With r2SCAN+rVV10, we obtain for tetragonal Ti₄CoHg₃ (P4/mmm, tetragonal) a formation energy of -0.19 eV atom⁻¹.

With PBEsol, we obtain for orthorhombic La₃FeO₆ (Cmc2₁, orthorhombic) (FM state) a length of lattice vector a of 9.314 Å, a unit cell dimension b of 11.72 Å, a c lattice constant of 5.648 Å, a density of 6.124 g/cm³ and a nearest-neighbor distance averaged over all atoms of 2.114 Å.

Measurements on unstrained ZnP2 (β) find a band gap of 1.6 eV (single crystal, direct, forbidden transition, E perpendicular to c, optical absorption). Calculations on ZnP2 (R3m) (+0.5% biaxial strain in the (11-20) plane) with HSE06 yield a calculated E_gap of 0.00 eV.

Calculations on tetragonal KBaAgHfS₄ (P4̄2c, tetragonal) with LDA yield a hole effective mass (harmonic mean over directions) of 1.412 m0.

With WC, we obtain for MnWP2 (P63/mmc) (remark: doubtful) an electron spin polarization in an energy window around E_F of -7.67 %.

Calculations on Co2Pt3Ni2 (I4mm) with PBEsol+DMFT yield a largest persistent d-electron local moment in the paramagnet of 1.455 Bohr magnetons, a maximum equal-time d-shell moment of 1.843 Bohr magnetons and a quasiparticle mass renormalization of 2.915.

Calculations on orthorhombic CN (Pnnm, orthorhombic) with HSE06 yield a calculated E_gap of 5.37 eV.

With PBEsol, we obtain for tetragonal WCo₂Pt (I4/mmm, tetragonal) (external pressure of 5 GPa) a N(E) within ~0.4 eV of E_F of 1.057 states/eV per atom and a largest single-site spin moment (m_max) of 0.678 Bohr magnetons.